{"compound": "AuSbSr2", "space_group": "Fm-3m", "method": "AM05", "average volume per atom [A^3/atom]": 29.7}
{"compound": "Ge5Sn", "space_group": "P-3m1", "method": "PBEsol", "remark": "without LO-TO splitting", "ω_max(Γ) [cm⁻¹]": 270}
{"compound": "Hf3NO", "space_group": "R3m", "method": "r2SCAN", "crystal density [g/cm3]": 13.52, "nearest-neighbor distance averaged over all atoms [Å]": 2.264, "lattice parameter a [Å]": 3.216, "mean distance between the oxygen site and the 6 closest atoms [Å]": 2.307}
{"compound": "PtS", "space_group": "P42/mmc", "system": "+1% uniaxial strain along [100]", "method": "r2SCAN", "remark": "without LO-TO splitting", "ω_max(Γ) [cm⁻¹]": 473}
{"compound": "Y2S3", "space_group": "C2/m", "method": "PBEsol", "ε(0)": 16.5}
{"compound": "chalcopyrite silver gallium sulfide", "space_group": "I-42d", "system": "-1.5% (001) biaxial strain", "expt.": "unstrained AgGaS2 (I-42d): band gap 2.62 eV (298 K)", "method": "HSE06", "calculated lowest direct band-gap energy E_dir [eV]": 2.251}
{"compound": "AlGa3N3P", "space_group": "R3m", "method": "HSE06", "CBM effective mass [m_0]": 0.20}
{"compound": "As2Cu2Ga4S3Se", "space_group": "C2", "method": "PBEsol", "vt (polycrystal) [km/s]": 2.717, "elastic Debye temperature θD [K]": 331.2}
{"compound": "Sr2NiCuAs2", "space_group": "P-6m2", "method": "HISS", "lowest zone-center optical phonon frequency (negative if imaginary) [cm⁻¹]": 77.19}
{"compound": "Mg2P2Zn", "space_group": "P3m1", "method": "LDA", "calculated Eg [eV]": 0.79}
{"compound": "Ba2CdMgSe6Zn2", "space_group": "C2/m", "method": "r2SCAN", "ε(0)": 15.2}
{"compound": "Cd3Cl4HgTl4", "space_group": "I-42m", "method": "r2SCAN", "average volume per atom [A^3/atom]": 29.7}
{"compound": "1T-tin diselenide", "space_group": "P-3m1", "system": "+1.5% [11-20]/[1-100] shear strain", "method": "HSE06+D3", "lowest zone-center optical phonon frequency (negative if imaginary) [cm⁻¹]": 117.1}
{"compound": "H2O3PRbS", "space_group": "Cm", "method": "MACE-MPA-0 (machine-learned potential)", "formation enthalpy [eV atom⁻¹]": -1.65}
{"compound": "Al2GaPSb2", "space_group": "P3m1", "method": "LDA", "isotropic shear modulus μ (Hill approximation) [GPa]": 37.15, "Hill Young's modulus EH [GPa]": 93.38, "elastic stiffness c11 [GPa]": 119.2, "elastic stiffness c12 [GPa]": 38.92, "elastic stiffness c13 [GPa]": 32.66}
{"compound": "BaS2Zn", "space_group": "R-3m", "method": "rMS-RPBEl", "calculated lowest direct band-gap energy E_dir [eV]": 3.851}
{"compound": "GeSi3", "space_group": "P3m1", "system": "+2.4% (0001) biaxial strain", "method": "PBEsol", "energy relative to the unstrained structure [meV per atom]": 15.15, "half-trace of the in-plane stress tensor (compression negative) [GPa]": 4.724}
{"compound": "As2B2BaO7", "space_group": "R32", "method": "PBEsol", "reciprocal of the direction-averaged inverse hole effective mass [m_0]": 1.293, "isotropic shear modulus μ (Hill approximation) [GPa]": 41.20, "Hill Young's modulus EH [GPa]": 107.5, "elastic stiffness c11 [GPa]": 208.0, "elastic stiffness c12 [GPa]": 70.96}
{"compound": "K2Li2Se4Ti", "space_group": "C222", "method": "PBEsol", "calculated lowest direct band-gap energy E_dir [eV]": 1.660}
{"compound": "Ag2Cl3K", "space_group": "Immm", "method": "r2SCAN", "average volume per atom [A^3/atom]": 25.4}
{"compound": "Cu2GeTe4Zn", "space_group": "I-42m", "system": "uniaxial strain ∥ [100]: +1.5%", "method": "r2SCAN", "average volume per atom [A^3/atom]": 27.3}
{"compound": "CuTaTi", "space_group": "P4/nmm", "system": "in the TiWCu lattice", "method": "PBEsol", "electron-phonon resistivity at 300 K [uOhm cm]": 20.3}
{"compound": "CaSnZn", "space_group": "P6_3mc", "method": "HSE06", "electronic density of states near the Fermi level (within about 0.2 eV) [states/eV per atom]": 0.076}
{"compound": "La2S2Te", "space_group": "Immm", "method": "PBEsol", "average volume per atom [A^3/atom]": 34.8}